DFT results

compound & case & theory & remark & Arrhenius-form activation energy for release of the gaseous product from the surface at 250 °C [eV] & log10(k$_{des}$/s⁻¹) of the gaseous product at 250 °C \\
\hline
methylated amorphous SiO2 (a model of SiOCH), with 2.8 Si-CH3 and 1.4 OH per nm² & reaction O-H* + Ru(EtCp)(NC4H4) → O-Ru(EtCp)* + pyrrole (Ru(EtCp)(NC4H4) = (ethylcyclopentadienyl)(pyrrolyl)ruthenium) at a full inhibitor layer of bis(dimethylamino)dimethylsilane (bound by SiMe2(NMe2)2 + H* → SiC4H12N* + C2H7N; 0.7 per nm²), 1.45 nm² cell, gas at 10 Pa & transition-state theory on rev-vdW-DF2//r2SCAN+rVV10 & not checked against measurements; one patch of a glass that a learned potential made; the slab may have a lower form; with estimated vibrations & 0.69 & 10.8 \\